DFT results

* Ti4RuGe [P-3m1]: r2SCAN volume 16 Å³ per atom
* Ni₄Ti₂P₃ [Pnma]: r²SCAN+rVV10 volume 12 Å³ per atom